Simulation summary

r2SCAN+rVV10 gives monoclinic Bi3Y6SbTe2 (C2/m) an unscreened Drude plasma energy of 3.79 eV, an unscreened plasma energy (minimum over polarisation directions) of 3.74 eV, an energy of the lowest plasmon mode of 1.01 eV, a photon-energy span of the clear window above the plasmon of 0.00 eV, a solar absorptance αs (opaque) of 62 % and a fraction of daylight transmitted by a 10-nm-thick film of 40 %. r²SCAN gives trigonal Pt3Ni8Nb (P3m1) a computed band-gap energy of 0.00 eV. HSE gives K2MgCoF6 (P4/mmm) a computed band-gap energy of 5.11 eV. r2SCAN+rVV10 gives trigonal V2NiSe4 (P-3m1) an electron DOS effective mass of 3.5 m_e, an effective density of states in the conduction band at room temperature of 1.6e+20 cm⁻³, an energy distance to the next-lowest conduction band with the same spin orientation of 0.03 eV, a valence-band hole effective mass of 0.53 m_e, a hole density-of-states effective mass of 1.1 m_e and an effective density of states at the valence band edge at room temperature of 3.1e+19 cm⁻³.